{"formula": "the gas-phase silylation IrCl3 + SiH4 → Ir(SiH3)Cl2 + HCl", "xc": "ωB97X-D3(BJ)", "r(Ir–Si) for the bond formed in the first product [angstrom]": 2.34, "Mayer bond order between the newly bonded Ir and Si atoms in the first product": 1.03, "Hirshfeld atomic charge of iridium in product 1 [e]": 0.16, "d(H–Cl) of the new bond in the second product [angstrom]": 1.28, "H–Cl Mayer bond order in the second product (new bond)": 0.99}
{"formula": "bare Ru(0001) slab", "case": "Cl atom (bonded to Nb) of intact adsorbed NbCl5, coverage 0.99 per nm²", "xc": "r²SCAN ΔSCF on r²SCAN+rVV10 geometries", "remark": "not checked against measurements; a charge-transfer final state, so the main line may lie higher", "Cl 2p3/2 BE shift (adsorbate-free surface's work function added, ref. Nb-bound Cl in NbCl5 gas, 2.27 Å from its non-H neighbor) [eV]": -3.63, "final-state (screening) part of the Cl 2p3/2 shift (relative to Cl bonded to Nb in gaseous NbCl5, 2.27 Å from its heavy neighbour, after adding the adsorbate-free surface's work function) [eV]": -1.98}
{"formula": "bare Mo(110)", "case": "MoOF4 adsorbed on a full inhibitor layer of aniline (bound by aniline → C6H6N* + ½ H2; 2.6 per nm²), 1.54 nm² cell", "xc": "transition-state theory on optB88-vdW//r²SCAN+rVV10", "remark": "not checked against measurements; each molecule is taken to wait as the bound ion; its electronic state is in doubt; the adsorbed precursor is ionized, so this holds only at about one per cell; with estimated vibrations", "activation energy of non-dissociative desorption at 400 °C (Arrhenius) [eV]": 1.54, "log10 of the molecular desorption rate constant in s⁻¹ at 250 °C": 1.1, "log10 of the molecular desorption rate constant in s⁻¹ at 400 °C": 4.4, "log10 of the molecular desorption rate constant in s⁻¹ at 550 °C": 6.5}
{"formula": "the reaction CHCHCHCCH* → CHCCH* + C2H2* on Si-terminated TaSi2(10-12)", "xc": "rev-vdW-DF2", "C–C distance at the transition state (breaking bond) [angstrom]": 1.97, "absolute value of the transition-state imaginary frequency, frozen slab [1/cm]": 221, "net adsorbate charge at the transition state from Bader analysis [e]": -3.62, "ZPE correction to the forward barrier [eV]": -0.07}